Calculated properties

| formula | space group | system | method | remark | result |
|---|---|---|---|---|---|
| ZnTe (zinc telluride) | - | point defect F_Te, using elemental reference phases for the atomic chemical potentials | r2SCAN+rVV10 with HSE06 band edges | not checked against measurements | formation energy with the Fermi level at midgap -0.91 eV; equilibrium charge state for a mid-gap Fermi level 1 e |
| β-Si3N4 | P63/m | B on N's site, on the 2c site with 3 Si neighbours at a mean 1.73 Å, with the pure elements as reservoirs | HSE06 hybrid DFT | not checked against measurements | formation energy with the Fermi level at midgap 4.42 eV; equilibrium charge state for a mid-gap Fermi level 0.00 e; E_f(q = +2, E_F = E_VBM) 3.41 eV; E_f(q = +1, E_F = E_VBM) 3.63 eV; E_f(q = 0, E_F = E_VBM) 4.42 eV; E_f(q = -1, E_F = E_VBM) 8.12 eV |
| alpha-arsenic selenide | - | point defect Al_As, Wyckoff 4e, CN = 3 (Se), ⟨d⟩ = 2.42 Å, μ = μ(pure element) for each species | r2SCAN+rVV10 with HSE06 band edges | not checked against measurements | formation energy with the Fermi level at midgap -1.38 eV; equilibrium charge state for a mid-gap Fermi level 0.00 e |
| ZnInGaO4 | R3m | Bi on Ga's site, with the pure elements as reservoirs | rev-vdW-DF2 with HSE06 band edges | not checked against measurements | formation energy with the Fermi level at midgap 3.51 eV; equilibrium charge state for a mid-gap Fermi level 0.00 e |
| α-tin monoxide | P4/nmm | point defect Ta_i, using elemental reference phases for the atomic chemical potentials | HSE06 hybrid DFT | an unsure finite-size correction; a lower state may be missing; a hybrid suits this metal reservoir poorly; not checked against measurements | formation energy with the Fermi level at midgap 2.18 eV; equilibrium charge state for a mid-gap Fermi level 2 e; E_f(q = +3, E_F = E_VBM) 1.80 eV; E_f(q = +2, E_F = E_VBM) 1.84 eV; E_f(q = +1, E_F = E_VBM) 2.03 eV; E_f(q = 0, E_F = E_VBM) 2.25 eV |
| cristobalite-like germanium diselenide | I-42d | point defect Y_Ge, using elemental reference phases for the atomic chemical potentials | r2SCAN+rVV10 with HSE06 band edges | not converged with the cell's size; not checked against measurements | formation energy with the Fermi level at midgap -2.87 eV; equilibrium charge state for a mid-gap Fermi level -1 e |
| cubic Mg3CdTe4 | P-43m | point defect Mn_Cd, chemically ordered alloy, elemental reservoirs (Δμ_i = 0 for all species) | r2SCAN+rVV10 with HSE06 band edges | not checked against measurements | formation energy with the Fermi level at midgap -0.12 eV; equilibrium charge state for a mid-gap Fermi level 0.00 e |
| tetragonal GeSi3 | P-4m2 | point defect Ag_Si, chemically ordered alloy, 2g lattice site, coordination shell of 2 Si and 2 Ge with mean radius 2.38 Å, atoms exchanged with the pure elemental phases | rev-vdW-DF2 with HSE06 band edges | not checked against measurements | formation energy with the Fermi level at midgap 2.35 eV; equilibrium charge state for a mid-gap Fermi level 0.00 e |
| rhombohedral Pb2ZrTiO6 (PZT 50/50) | R3m | point defect Si_i, using elemental reference phases for the atomic chemical potentials | r2SCAN with HSE06 band edges | a lower state may be missing; not checked against measurements | formation energy with the Fermi level at midgap -1.52 eV; equilibrium charge state for a mid-gap Fermi level 4 e |
| hexagonal lanthana | P-3m1 | point defect Ru_i, using elemental reference phases for the atomic chemical potentials | HSE06 hybrid DFT | a lower state may be missing; a hybrid suits this metal reservoir poorly; not checked against measurements | formation energy with the Fermi level at midgap 2.87 eV; equilibrium charge state for a mid-gap Fermi level 2 e; E_f(q = +4, E_F = E_VBM) -5.17 eV; E_f(q = +3, E_F = E_VBM) -4.03 eV; E_f(q = +2, E_F = E_VBM) -2.40 eV; E_f(q = +1, E_F = E_VBM) 0.99 eV |
| 1T-HfS2 | P-3m1 | Sn on Hf's site, with the pure elements as reservoirs | HSE06 hybrid DFT | a hybrid suits this metal reservoir poorly; not checked against measurements | formation energy with the Fermi level at midgap 4.49 eV; equilibrium charge state for a mid-gap Fermi level 0.00 e; E_f(q = 0, E_F = E_VBM) 4.49 eV; E_f(q = -1, E_F = E_VBM) 6.06 eV |
| polar orthorhombic zirconium dioxide | - | point defect Ge_Zr, using elemental reference phases for the atomic chemical potentials | HSE06 hybrid DFT | a hybrid suits this metal reservoir poorly; not checked against measurements | formation energy with the Fermi level at midgap 6.86 eV; equilibrium charge state for a mid-gap Fermi level 0.00 e; E_f(q = +2, E_F = E_VBM) 4.83 eV; E_f(q = 0, E_F = E_VBM) 6.86 eV; E_f(q = -2, E_F = E_VBM) 14.55 eV |